* fluorine interstitial (F_i) in a-In-Ga-Zn-O with In:Ga:Zn = 1:3:2, at a site where it rests at charge -1 as a fluoride ion, with F bonded to Zn at 2.04 Å, Ga at 2.20 Å, In at 2.51 Å, Fermi level at the conduction band minimum, against ½F2: HSE06 (relaxed in HSE06) (remark: a learned potential made the glass; not checked against measurements; one site in one model; includes a lasting rearrangement of the glass) charged-state formation energy (q = -1) -3.70 eV
* Ni(CH2CHCH2)Cp adsorbed on Ni/Si-terminated NiSi(111) precovered with 2.6 Si per nm², simulation cell of 1.16 nm² in the surface plane: r2SCAN+rVV10//rev-vdW-DF2 (remark: the same calculation in rev-vdW-DF2 missed its lab check on clean surfaces) formation energy (against Ni(CH2CHCH2)Cp(g)) -1.88 eV, weakening of adsorption relative to the clean surface (positive if weaker) 0.27 eV
* cyclo[C(CH2CH3)CH2CH2CH2CH2] adsorbed on Ru(10-11): optB88-vdW//rev-vdW-DF2 (remark: the same calculation in rev-vdW-DF2 missed its lab check) E$_{f}$ (vs. CH$_{4}$(g), H$_{2}$(g)) 4.28 eV
* MoH(CO) adsorbed on Mo(110): RPBE//rev-vdW-DF2 (remark: the same calculation in rev-vdW-DF2 missed its lab check) formation energy w.r.t. Mo(s) + CH$_{4}$(g) + H$_{2}$O(g) + H$_{2}$(g) 1.38 eV
* CH$_{3}$CHCH/Ir(111) adsorption system: r2SCAN+rVV10//rev-vdW-DF2 (remark: the same calculation in rev-vdW-DF2 missed its lab check; some starts fell apart, so it may be short-lived) E$_{f}$ (vs. CH$_{4}$(g), H$_{2}$(g)) 1.89 eV
* substitutional N on the O site in amorphous In-Ga-O (In:Ga = 1:2), at an O site with original bond lengths of 1.84 and 1.88 Å (Ga–O) and 2.17 Å (In–O), E$_{F}$ at the CBM, relative to ½N$_{2}$ and ½O$_{2}$: HSE06 (remark: a learned potential made the glass; not checked against measurements, and a related check on crystals missed; one site in one model; includes a lasting rearrangement of the glass) charged-state formation energy (q = +1) 5.52 eV
* N on O's site in amorphous In-Ga-Zn oxide (In:Ga:Zn = 5:1:3), at an O site originally bonded to Zn at 1.99 Å, In at 2.05 Å, In at 2.09 Å, Fermi level at the conduction band minimum, against ½N2 and ½O2: HISS (remark: a learned potential made the glass; not checked against measurements, and a related check on crystals missed; a single hole may be bound too weakly; one site in one model) charged-state formation energy (q = 0) 4.59 eV
* CHCHCHCCHC/Rh(111) adsorption system: r2SCAN+rVV10//rev-vdW-DF2 (remark: the same calculation in rev-vdW-DF2 missed its lab check; the slab's lower magnetic state isn't used) E$_{f}$ (vs. CH$_{4}$(g), H$_{2}$(g)) 6.41 eV
* Ti(NH3)Cp adsorbed on N/Ti-terminated TiN(100): rev-vdW-DF2 (remark: this method missed its lab check) formation energy w.r.t. Ti(s) + CH$_{4}$(g) + NH$_{3}$(g) + H$_{2}$(g) 4.13 eV
* CH$_{2}$CN/Ni(111) adsorption system: rev-vdW-DF2 (remark: this method missed its lab check) formation energy taking CH$_{4}$(g), NH$_{3}$(g) and H$_{2}$(g) as reference states 2.72 eV
* oxygen interstitial (O_i) in a-In-Ga-Zn-O with In:Ga:Zn = 10:1:1, at a site where it rests at charge 0 as a peroxide ion, with O bonded to In at 2.12 Å, Ga at 2.15 Å, and O bonded to In at 2.17 Å, In at 2.18 Å, Fermi level at the conduction band minimum, against ½O2: HISS (remark: a learned potential made the glass; not checked against measurements, and a related check on crystals missed; a single hole may be bound too weakly; one site in one model; a lower form of another sort isn't counted) charged-state formation energy (q = -1) -0.14 eV
* single F-for-O substitution in an amorphous oxide with cation composition In:Ga:Zn = 1:2:1, at an O site originally bonded to Ga at 1.83 Å, Zn at 1.91 Å, Ga at 1.97 Å, Fermi level at the conduction band minimum, against ½F2 and ½O2: HISS (remark: a learned potential made the glass; not checked against measurements; one site in one model; may include the glass's own relaxation; the ion has left its site, so it's more like an interstitial near a neutral vacancy) charged-state formation energy (q = -1) 0.22 eV
* Al/Co-terminated CoAl(110) with adsorbed CHNC(CH$_{3}$)NC: RPBE//rev-vdW-DF2 (remark: the same calculation in rev-vdW-DF2 missed its lab check) formation energy taking CH$_{4}$(g), NH$_{3}$(g) and H$_{2}$(g) as reference states 6.51 eV
* Co/Si-terminated CoSi$_{2}$(110) with adsorbed CH$_{3}$CH: optB88-vdW//rev-vdW-DF2 (remark: the same calculation in rev-vdW-DF2 missed its lab check) E$_{f}$ (vs. CH$_{4}$(g), H$_{2}$(g)) 0.93 eV
* Al/Ni-terminated NiAl(110) with adsorbed CH$_{3}$CH(CH$_{2}$)NC(CH$_{3}$)NCH(CH$_{3}$)CH$_{3}$: r2SCAN+rVV10//rev-vdW-DF2 (remark: the same calculation in rev-vdW-DF2 missed its lab check) formation energy taking CH$_{4}$(g), NH$_{3}$(g) and H$_{2}$(g) as reference states 6.91 eV
* V_O–H complex with a single H in low-density a-InGaZnO$_{4}$ (density 5.53 g/cm³), averaged over sites, Fermi level at E$_{C}$, chemical potentials from ½O$_{2}$ and ½H$_{2}$: HSE06 (relaxed in HSE06) (remark: a learned potential made the glass; not checked against measurements) charged-state formation energy (q = +1) 3.09 eV